transition state for the gas-phase ligand-exchange reaction NiHCl + SiH4 → NiH2 + SiH3Cl, reaction path with spin multiplicity 3 by ωB97X-D3(BJ) → imaginary frequency ν‡ (absolute value) 187 cm^-1, Ni–Si bond length (additional bond between the reactants) 2.86 Å, bond order (Mayer) of the additional Ni···Si bonding interaction between the reactants 0.21, Hirshfeld fragment charge (first reactant) 0.04 e, total spin population on the atoms of the first reactant 1.84
OH-terminated α-cristobalite SiO2(101) with 4.9 single Si-OH groups per nm², band of the O-H stretch of weakly hydrogen-bonded OH bonded to Si (the lower in wavenumber of 2 such; 2 modes per cell) at the reacting site before the step O-H* + Mo(NMe2)4 → O-Mo(NMe2)3* + HNMe2, cell area 1.6 nm² by rev-vdW-DF2 → average length of the stretching bonds 0.981 Å
(0001)-oriented beta-Si3N4 with surface concentrations of 6.0 NH2/nm2 and 6.0 NH/nm2, reaction N-H* + N-B(NH2)2* → (N)2B(NH2)* + NH3 (condensation; following N-H* + BCl3 → N-BCl2* + HCl and then N-BCl2* + NH3 → N-BCl(NH2)* + HCl and then N-BCl(NH2)* + NH3 → N-B(NH2)2* + HCl; the grafted B is bonded to one NH of the surface), 1.50 nm² supercell by r²SCAN+rVV10 → E_HOMO − E_vac of the slab before the reaction step -4.30 eV, vacuum-referenced LUMO level of the slab prior to the reaction -0.56 eV, highest occupied level of the slab relative to the vacuum level after the reaction and removal of any gaseous product -4.33 eV, energy of the slab's lowest unoccupied state relative to the vacuum level after reaction and removal of any gas-phase product -0.59 eV
bare Cu(111) following bromine adsorption, 18.2 × 10¹⁴ cm⁻² Br added, reaction 1/2 Br2(g) → Br(surface), 0.66 nm² surface cell by rev-vdW-DF2//r²SCAN+rVV10 (remark: r2SCAN+rVV10 missed its lab check; a lower structure may exist; a rebuilt layer, which a real surface needn't reach) → ΔEr averaged over coverage from 0 to this value -1.00 eV, mean differential reaction energy over the coverage step from 13.7 per nm² to this coverage -0.52 eV
Pca2₁ Hf0.5Zr0.5O2 with 6.25% Ca on cation sites, compensated by vacancies on 3.12% of O sites, coherent with the (111) plane of the polar phase at +2% biaxial strain, in its own most stable orientation, one SQS supercell (Hf15Zr15Ca2O62) by HSE06 on r²SCAN+rVV10 geometries (remark: not checked against measurements) → ΔE relative to the polar Pca2_1 film 0.0 meV per formula unit
GaAs (space group F-43m) doped with 6.9×10²⁰ cm⁻³ Al occupying 3.12% of the Ga sublattice, neutral dopants in a periodic supercell, undoped r2SCAN lattice parameters, without SOC by r2SCAN meta-GGA (remark: the same calculation in HSE06 missed its lab check) → computed ΔEg on doping (host-like band edges) 0.044 eV
wurtzite AlN, Si_{Al}–Zr_{Al}, charge 0, spin 1, about C1 symmetry, nucleus: Si with 4 N at 1.71 to 1.79 Å, part of the defect, 3.2 Å from the atom with the most spin by HSE06 hybrid DFT (remark: the isotropic part lacks core polarization) → isotropic hyperfine constant a(²⁹Si) -22.8 MHz, anisotropic ²⁹Si hyperfine constant b (A∥ = a + 2b) 0.82 MHz
the aqueous cleavage of the Sn-O bond of Sn(CH3)(OH)2-OSn(OH)2CH3 (a cluster model of a tin-oxo resist) by HF2⁻ with NH4⁺, 3 further explicit waters, etchant at 1 mol/L, its parts already together, a path on which the metal first binds the new group by LC-ωPBE-D3(BJ)/SMD//B3LYP-D4 (remark: this method missed its lab check; includes the metal's uptake of water; the metal may hold too few waters; forms with a further bridge, which can be much lower, were left out) → G(INT3) − G(separated reactants) at 25 °C with the bond intact and a new non-water group bound to the metal -66.7 kJ mol⁻¹, Gibbs free energy of the fourth transition state (Sn-O bond cleavage) relative to the separated reactants at 25 °C -33.4 kJ mol⁻¹, relative Gibbs energy of the post-reaction complex (25 °C, separated reactants as zero) -49.0 kJ mol⁻¹
a-Ga-Zn-O (cation ratio Ga:Zn = 1:5), Zn atom (bonded to 4 O; 2.96 Å from the defect) at an O vacancy holding one H (charge -1; as H on metal; the missing O was bonded to 4 Zn; nearest metals Zn at 1.6 Å, Zn at 1.7 Å, Zn at 1.7 Å, Zn at 2.2 Å and Zn at 3.5 Å) by HSE06 on r²SCAN geometries (remark: such values missed their lab check; a learned potential made the glass; metals trap two of the electrons, and in HSE06 such forms are almost never as stable as charge +1) → ⁶⁷Zn C_Q 32.4 MHz
fluorinated monoclinic HfO2(-111) with 18.3 F per nm², after 4.6 exchanges per nm² of O for 2 F, one impact of a neutral 25 eV Ar atom, normal impact, in-plane distance from the aim point 0.85 Å for F (depth 2.1 Å) and 1.61 Å for Hf (depth 2.9 Å), sample at 0 K, depths referenced to the topmost host atom, negative outward by r²SCAN molecular dynamics (remark: the total energy wasn't well conserved; one trajectory, not a mean) → E_kin,proj(t = 34.7 fs) 14.21 eV, E_kin,proj(t = 39 fs) 10.96 eV, E_kin,proj(t = 62.5 fs) 4.41 eV, E_kin,proj(t = 110.1 fs) 1.92 eV, E_kin,proj(t = 181.9 fs) 1.94 eV, E_kin,proj(t = 223.9 fs) 2.01 eV
solid V(C16H22Si2) (C16H22Si2 has SMILES C[Si](C)(c1ccccc1)[Si](C)(C)c1ccccc1), molecular solid crystallizing in Pnma with 4 formula units in the primitive cell by rev-vdW-DF2 (remark: this method missed its lab check on differences between like compounds; this functional's sublimation energies depend on the pseudopotentials) → ΔE_sub (static, no vibrations) 126.6 kJ mol⁻¹, molar enthalpy of sublimation at T = 298 K, taken as the electronic sublimation energy minus 2RT 121.6 kJ mol⁻¹, intermolecular cohesive energy (molecules fixed in their crystal conformation) 129.2 kJ mol⁻¹, ΔE_intra (crystal conformation → relaxed gas-phase conformation) -2.6 kJ mol⁻¹
gas-phase dissociation Cu(acac)(py) → Cu(acac) + pyridine, acac: acetylacetonato, py: pyridine by B2GP-PLYP-D3(BJ)//ωB97X-D3(BJ) (remark: not checked against measurements) → bond dissociation energy at 0 K 1.44 eV
CH3CNCH2(ads) → CH3C(ads) + CH2N(ads) on Al/Cu-terminated θ CuAl2(101) by RPBE//rev-vdW-DF2 (remark: not checked against measurements) → surface reaction energy ΔE, each adsorbate in its own cell 0.51 eV
OH-terminated m-ZrO2(-111) (4.5 bridging OH nm⁻²), Ta atom (bonded to 5 Cl, and to O of the surface) of intact adsorbed TaCl5, areal coverage of 0.75 per square nanometer by r²SCAN on r²SCAN+rVV10 geometries (remark: a bond of the surface opens) → ground-state Bader charge of Ta 2.62 e, Bader charge of Ta with the core hole (hole charge included) 2.36 e, number of electrons gained by the adsorbate on core-hole formation from Bader analysis, which overestimates the charge transfer 0.39
V_O filled by one H in amorphous In-Si-O, In:Si = 5:1, Fermi level at the conduction band minimum (CBM), statistics over 11 possible electron trap sites by DD-PBE0 (remark: a learned potential made the glass; not checked against measurements) → proportion of sites with equilibrium charge state +1 100 %
bare (111)-oriented Al, band of the symmetric Si-C stretch of CH3 bonded to Si (one mode per cell) at the reacting site after the step SiMe3* → SiMe2* + Me* (earlier: SiMe3(NMe2) dissociates at its bond to NMe2), cell area 1.1 nm² by r²SCAN+rVV10 (remark: not checked against measurements; the product may have lower forms) → IR intensity per cell with the field normal to the surface 11 km/mol
N6 Ta5 [P63/mcm], Mn_{i} center by r2SCAN meta-GGA (remark: a structure wasn't relaxed in its final electronic state) → q_Bader(Mn) 1.35 e, magnetic moment on the Mn atom 4.04 μB, trace of the relaxation volume tensor 6.0 Å^3, shortest Mn-N interatomic distance 2.17 Å
reaction Ru(Me-amd)2(CO)2* → Ru(Me-amd)2(CO)* + CO* on Ru(0001) precovered with 4.4 C2H5 per nm², 1.59 nm² cell, Me-amd: N,N'-dimethylacetamidinate by rev-vdW-DF2 (remark: the barrier may be too high, as the path starts above the reactants' lowest state; the layer rearranges into a higher form than its reference, and a lower one may exist; the search may have missed a lower arrangement of the layer) → Ru–C distance in the transition state, breaking bond 2.51 Å, imaginary frequency of the transition state (magnitude, rigid slab) 59 cm^-1, Q_ads^TS (Bader, net) -0.65 e, zero-point vibrational energy correction to the forward reaction barrier -0.01 eV
amorphous silicon nitride with excess silicon and 13 at.% incorporated H (SiN:H, simulated as Si52N56H16), one He atom, at one cell's bottleneck, in a ring of 6 Si and 4 N atoms, centred 1.85 Å from the nearest atom of the undisturbed glass, closest contact He to N 2.12 Å by r²SCAN on r²SCAN+rVV10 geometries (remark: not checked against measurements; the glass is a bond-switching model) → percolation barrier for permeation through the glass, measured from the free gas 1.25 eV, migration barrier from the lowest-energy site to the highest saddle point on the most favorable path through the glass 1.22 eV
diamond cubic Si, In_{Si}–Te_{Si}, minimum-energy configuration at every charge state by HSE06 hybrid DFT → ε(+1/0) − E_VBM at ΔV/V = -1.5% (hydrostatic) 1.042 eV, ε(+1/0) − E_VBM at ΔV/V = +1.5% (hydrostatic) 1.070 eV, (+1/0) charge transition level above the VBM at -1% strain under uniaxial stress along [110], most favorable defect orientation 0.959 eV, (+1/0) charge transition level above the VBM at +1% strain under uniaxial stress along [110], most favorable defect orientation 0.992 eV
wurtzite ZnO, Pd_{Zn} center, charge +2, spin 1, about C3v symmetry, nucleus: Zn with 4 O at 1.94 to 2.01 Å, 3.37 Å from the atom with the most spin, mean of 6 alike by HSE06 hybrid DFT → CQ(⁶⁷Zn) 16.9 MHz, quadrupole asymmetry parameter 0.10, Voronoi spin population of the atom 0.008 electrons, site-projected net spin of s character (PAW sphere) -0.002 electrons, p contribution to the site's PAW-sphere spin magnetisation 0.001 electrons, Nd↑ − Nd↓ in the atom's PAW sphere 0.010 electrons
the reactant complex of the gas-phase ligand exchange Rh(CH2CHCH2)3 + Al(N(CH3)2)3 → Rh(CH2CHCH2)2(N(CH3)2) + Al(CH2CHCH2)(N(CH3)2)2, singlet by PBE0-D3(BJ)//ωB97X-D3(BJ) (remark: not checked against measurements) → ΔH(298 K) relative to separated reactants -32.7 kJ mol⁻¹
reaction Rh(CH2CHCHCH2)(Cp)* → Rh(Cp)* + CH2CHCHCH2* on Rh(211) precovered with 7.9 O per nm², surface cell area 1.78 nm² by harmonic transition-state theory on r²SCAN+rVV10//rev-vdW-DF2 (remark: the same calculation in rev-vdW-DF2 missed its lab check on clean surfaces' barriers; the surface itself rearranges; the layer rearranges into a higher form than its reference, and a lower one may exist; only an estimate, as no saddle converged; the slab's lower magnetic state isn't used; may be too fast, as any rise to the separated fragments isn't counted) → log10 of the rate constant of the forward reaction in s⁻¹ at 200 °C 9.2, log10 of the rate constant of the forward reaction in s⁻¹ at 300 °C 10.0, log10 of the rate constant of the forward reaction in s⁻¹ at 400 °C 10.5, common logarithm of the reaction probability per surface collision from the gas phase at 300 °C, layer blocking not included 0.0
gaseous As(SH)2, name: bis(sulfanyl)arsenic by binary-encounter-Bethe (BEB) theory on G0W0 levels//ωB97X-D3(BJ) (remark: not checked against measurements) → electron energy E_max at peak ionization cross section 57 eV